tetragonal Li4NH (001) surface (I4_1/a, #88), 7.4 Å thick film | r2SCAN | ionization potential (IP): 2.44 eV
Hf2ZrSe6 (P-3m1), neutral Se vacancy (site 3 of 3), 36-atom cell | optB88-vdW (remark: doubtful: the moment doesn't fit the electron count, so bands are partly filled on this k-mesh) | total magnetization of the cell: 1.692 Bohr magnetons | largest local magnetic moment (spin contribution): 0.384 Bohr magnetons
Fe3Sn, (0001)-oriented film, thickness ≈ 8 Å, Ge substituted for the outermost Sn | PW91 | net magnetization: 1.69 Bohr magnetons per atom
monoclinic IrCoSi2 (001) surface (P2_1, #4), 9.2 Å thick film | PBE | work function Φ: 4.65 eV